compound  case  theory  remark  result
amorphous oxide with a metal composition of In:Ga:Zn = 1:3:6  O atom (bonded to 1 Ga and 2 Zn; 2.73 Å from the defect) at an O vacancy (charge 0; the missing O was bonded to 2 Ga and 1 Zn; nearest metals Ga at 1.3 Å, Ga at 1.7 Å, Zn at 2.3 Å, Ga at 3.1 Å and Zn at 3.1 Å)  r²SCAN  not checked against measurements; a learned potential made the glass; with the core hole its sign may differ  initial-state oxygen 1s core-electron binding energy minus its mean value in the film without defects -0.17 eV; initial-state chemical shift of the O 1s XPS binding energy from the same atom's defect-free value 0.08 eV
polar Pca2₁ phase of Hf0.5Zr0.5O2 with 6.25 cat.% Y and compensating vacancies on 1.56% of O sites  (001) film at +3% biaxial strain, one quasi-random Hf15Zr15Y2O63 cell, lowest unconstrained path found for polarization reversal in 32 formula units  HSE06 on r2SCAN+rVV10 geometries  -  computed energy band gap (at the transition state) 5.0 eV